- Hf5ScN6 in C2/m: r2SCAN meta-GGA average on-site harmonic force constant for scandium 195 N/m, average on-site harmonic force constant for hafnium 231 N/m, average on-site harmonic force constant for nitrogen 206 N/m
- Sr4OF6 in P4_2/nmc, p-type carriers: r²SCAN + spin-orbit coupling (remark: The holes are so heavy that they may hop rather than move in bands, which the calculation assumes) thermoelectric power (TEP) at 300 K with doping of 1e+18 per cubic centimetre 868 μV K⁻¹, thermoelectric power (TEP) at 300 K with doping of 1e+19 per cubic centimetre 669 μV K⁻¹, thermoelectric power (TEP) at 300 K with doping of 1e+20 per cubic centimetre 471 μV K⁻¹, thermoelectric power (TEP) at 300 K with doping of 1e+21 per cubic centimetre 271 μV K⁻¹
- ZrTi2O6 in P1: r2SCAN meta-GGA total (electronic + ionic) dielectric constant 54
- PaLaBa2O6 in P2_1/c: r2SCAN meta-GGA (remark: without LO-TO splitting) highest-frequency Γ mode without LO–TO splitting 698 cm^-1